[DFT (r2SCAN)] amorphous In-Ga-Zn-O (In:Ga:Zn = 3:2:1), Zn atom (with a share of the trapped electrons; neighbours O at 2.01, 2.09 and 2.11 Å; nearest metal Ga at 2.65 Å; 1.59 Å from the defect) at an O vacancy (charge 0; the missing O was bonded to 1 In, 1 Ga and 1 Zn; nearest metals Zn at 1.6 Å, Ga at 1.6 Å, In at 2.2 Å, Ga at 3.2 Å and Ga at 3.7 Å) (remark: such values missed their lab check; a learned potential made the glass): C_Q(⁶⁷Zn) = -18.9 MHz, ηQ = 0.80
[HSE06 on r2SCAN geometries] a-Ga-Zn-O (cation ratio Ga:Zn = 1:2), Zn atom (bonded to 3 O and 1 H; to 4 O without the defect; 1.82 Å from the defect) at an O vacancy holding one H (charge +1; as H on metal; the missing O was bonded to 2 Ga and 1 Zn; nearest metals Zn at 1.9 Å, Ga at 2.0 Å, Ga at 2.4 Å, Zn at 3.2 Å and Ga at 3.3 Å) (remark: such values missed their lab check; a learned potential made the glass): C_Q(⁶⁷Zn) = -26.4 MHz
[DFT (r2SCAN)] a-Ga-Zn-O (cation ratio Ga:Zn = 1:5), Zn atom (bonded to 4 O; 3.98 Å from the defect) at interstitial H (charge -1; as H on metal; nearest metals Zn at 1.5 Å, Zn at 2.0 Å, Zn at 2.7 Å, Zn at 2.8 Å and Zn at 3.0 Å) (remark: such values missed their lab check; a learned potential made the glass; usually not the lowest form at this charge): C_Q(⁶⁷Zn) = 23.8 MHz, ηQ = 0.19
[HSE06 on r2SCAN geometries] a-In-Zn-O (cation ratio In:Zn = 1:2), Zn atom (bonded to 4 O; 2.76 Å from the defect) at an O vacancy (charge +2; the missing O was bonded to 4 Zn; nearest metals Zn at 2.0 Å, Zn at 2.4 Å, Zn at 2.8 Å, Zn at 2.8 Å and Zn at 3.1 Å) (remark: such values missed their lab check; a learned potential made the glass; includes a lasting rearrangement of the glass): C_Q(⁶⁷Zn) = 25.2 MHz
[DFT (r2SCAN)] a-Ga-Zn-O (cation ratio Ga:Zn = 2:1), Zn atom (bonded to 4 O; 3.85 Å from the defect) at an O vacancy holding one H (charge +1; as H on metal; the missing O was bonded to 3 Ga; nearest metals Ga at 1.8 Å, Ga at 1.9 Å, Ga at 2.8 Å, Ga at 3.5 Å and Ga at 3.7 Å) (remark: such values missed their lab check; a learned potential made the glass; includes a lasting rearrangement of the glass): C_Q(⁶⁷Zn) = 12.4 MHz, ηQ = 0.48
[LAK on r2SCAN geometries] amorphous In-Ga-Zn-O (In:Ga:Zn = 2:1:2), Zn atom (bonded to 4 O; 2.80 Å from the defect) at interstitial H (charge -1; as H on metal; nearest metals In at 1.8 Å, In at 2.2 Å, Ga at 2.7 Å, Zn at 2.8 Å and Ga at 2.9 Å) (remark: such values missed their lab check; a learned potential made the glass; usually not the lowest form at this charge): C_Q(⁶⁷Zn) = -17.7 MHz
[DFT (r2SCAN)] amorphous In-Zn oxide (In:Zn = 1:3), Zn atom (bonded to 4 O; 3.99 Å from the defect) (the higher in coupling of 2 such) at an O vacancy with one H 3.0 Å away (charge -1; as H on metal; the missing O was bonded to 1 In and 3 Zn; the metals nearest to the vacant site are Zn at 1.4 Å, Zn at 1.5 Å, In at 2.1 Å, Zn at 2.5 Å and Zn at 3.2 Å) (remark: such values missed their lab check; a learned potential made the glass; it may ionize in a larger cell; metals trap two of the electrons, and in HSE06 such forms are almost never as stable as charge +1): C_Q(⁶⁷Zn) = 28.7 MHz, ηQ = 0.59
[HSE06 on r2SCAN geometries] InGaZnO₄ in the amorphous state, Zn atom (bonded to 4 O; 2.58 Å from the defect) at an O vacancy with one H 2.3 Å away (charge -1; as H on metal; the missing O was bonded to 3 In and 1 Ga; the metals nearest to the vacant site are In at 1.9 Å, In at 1.9 Å, Ga at 2.1 Å, In at 2.6 Å and Ga at 3.6 Å) (remark: such values missed their lab check; a learned potential made the glass; it may ionize in a larger cell; metals trap two of the electrons, and in HSE06 such forms are almost never as stable as charge +1): C_Q(⁶⁷Zn) = 30.7 MHz
[HSE06 on r2SCAN geometries] amorphous In-Ga-Zn-O (In:Ga:Zn = 2:1:3), Zn atom (bonded to 4 O at 1.88 to 2.03 Å), defect-free, quenched sample 4 (remark: such values missed their lab check; a learned potential made the glass): C_Q(⁶⁷Zn) = -24.3 MHz
[LAK on r2SCAN geometries] a-Ga-Zn-O (cation ratio Ga:Zn = 1:1), Zn atom (bonded to 4 O; 3.28 Å from the defect) at an O vacancy with one H 3.9 Å away (charge -1; as H on metal; the missing O was bonded to 3 Ga; the metals nearest to the vacant site are Ga at 1.3 Å, Ga at 1.5 Å, Zn at 1.8 Å, Zn at 3.2 Å and Zn at 3.3 Å) (remark: such values missed their lab check; a learned potential made the glass; metals trap two of the electrons): C_Q(⁶⁷Zn) = 25.1 MHz
[DFT (r2SCAN)] amorphous In-Ga-Zn-O (In:Ga:Zn = 1:1:2), Zn atom (neighbours O at 1.93, 1.94 and 2.18 Å; H at 1.61 Å; nearest metal Ga at 2.93 Å; 1.61 Å from the defect) at two interstitial H from a split H2 (charge 0; as one H on metal and a hydroxyl; the metals nearest to either H are Zn at 1.6 Å, Zn at 2.5 Å, In at 2.6 Å, In at 2.6 Å and In at 2.8 Å) (remark: such values missed their lab check; a learned potential made the glass): C_Q(⁶⁷Zn) = 28.9 MHz, ηQ = 0.24
[HSE06 on r2SCAN geometries] amorphous In-Ga-Zn-O (In:Ga:Zn = 5:1:6), Zn atom (bonded to 4 O; 3.90 Å from the defect) at an O vacancy holding one H (charge -1; as H on metal; the missing O was bonded to 4 Zn; nearest metals Zn at 1.8 Å, Zn at 1.9 Å, Zn at 2.1 Å, Zn at 2.1 Å and Ga at 3.5 Å) (remark: such values missed their lab check; a learned potential made the glass; it may ionize in a larger cell; metals trap two of the electrons, and in HSE06 such forms are almost never as stable as charge +1): C_Q(⁶⁷Zn) = 26.6 MHz